First-principles data

- InGaAl2Sb4 (space group Pmm2), at p = 3 GPa: PBEsol electron band mass 0.13 m₀
- Al4TeSe2S (space group P3m1), +1.5% [1-100]/[11-20] shear strain: PBE+D3(BJ) electron band mass 0.44 m₀
- MgZnSi2O6 (space group R3): LDA electron band mass 0.40 m₀
- cubic K2Sn2O3: WC (remark: doubtful) electron band mass 0.56 m₀